lanthanum tantalate [Cmmm, No. 65] by SCAN => hole mass (harmonic mean over directions) 1.312 m_e
scandium aluminate [R-3c, No. 167] by PBEsol => lowest optical phonon at the zone centre (negative if imaginary) -204.2 cm⁻¹
LaMnZn2 [P4/mmm, No. 123] by PET-OMat-S (machine-learned potential) => shear modulus (Hill average) 26.54 GPa, Young's modulus (Hill average) 68.83 GPa, elastic constant C11 64.44 GPa, elastic constant C12 48.98 GPa, elastic constant C13 46.45 GPa, elastic constant C33 105.2 GPa
YScSi2O7 [C2, No. 5] by LDA (remark: doubtful) => hole mass (harmonic mean over directions) 2.295 m_e